First-principles data

## diamond cubic Si (space group Fd-3m, cubic), F(i)–S(Si) pair, charge 0, spin 1/2, about Cs symmetry, nucleus: Si with 4 Si at 2.36 to 2.37 Å, 5.88 Å from the atom with the most spin, mean of 2 alike
DFT-HSE06 results
remark: probably depends on the cell's size; sensitive to the k-mesh; the isotropic part lacks core polarization
Fermi-contact hyperfine coupling a for silicon-29: -22.5 MHz
anisotropic part b of the silicon-29 hyperfine interaction (where A∥ = a + 2b): -0.32 MHz